intermetallic Pt3Ag2 (space group I4/mmm) was studied in DFT-r2SCAN, where its theoretical band gap equals 0.00 eV.

Within DFT-r2SCAN, GdRhSi (gadolinium rhodium silicide) (space group Pnma) is found to have a maximum spin moment within an atomic sphere of 7.10 Bohr magnetons and an altermagnetic stabilisation energy, min E_other − min E_AM of -7.5 meV per magnetic atom.

Ca3Ir3Si8 (calcium iridium silicide) (space group F-43m) was studied in DFT-r2SCAN, where its closest Ir–Si contact distance equals 2.46 Å, its closest Ca–Ir contact distance equals 2.90 Å and its closest Ca–Si contact distance equals 3.01 Å.

Within DFT-r2SCAN, Sr3Ag4Ge4 (strontium silver germanide) (space group Immm) is found to have a G of 27.7 GPa, an E-modulus of 71.7 GPa, a Poisson's ratio of 0.29, a density of 6.23 g cm⁻³, an inverse volume compressibility of 56.6 GPa and a universal elastic anisotropy (A_U) of 0.23.

Cs2Li2NpSe4 (cesium lithium neptunium selenide) (space group C2/m) was studied in r2SCAN+rVV10, where its VBM-referenced center of mass of the occupied Se 4p partial DOS equals -1.39 eV.

Within r2SCAN+U, CsScPuBr6 (cesium scandium plutonium bromide) (space group P312) is found to have a m(Sc) of 0.26 Bohr magnetons and a m(Pu) of 5.31 Bohr magnetons.

Within DFT-HSE06, LiPoO2Br (space group P21/m) is found to have a theoretical band gap of 4.23 eV.

LaYCuZn (space group P4mm) was studied in DFT-r2SCAN, where its number of 5d electrons per lanthanum atom in filled states equals 2.5, its mean energy of the filled lanthanum 5d states measured from the Fermi level equals -1.65 eV, its number of 4f electrons per lanthanum atom in filled states equals 0.2, its mean energy of the filled lanthanum 4f states measured from the Fermi level equals -1.13 eV, its number of 4d electrons per yttrium atom in filled states equals 2.4 and its mean energy of the filled yttrium 4d states measured from the Fermi level equals -1.91 eV.